Task: estimate the rev-vdW-DF2 result for the (10-11) face of Cu2Ni2Ru (R-3m, no. 166) (6.6 Å slab) (remark: doubtful: it includes the strain energy of another functional's geometry).
Answer: E_surf 2.4 J/m²

Task: estimate the r2SCAN+rVV10 result for PdCoZr4 (P4/mcc, no. 124).
Answer: DOS within ~0.4 eV of EF 1.044 states/eV per atom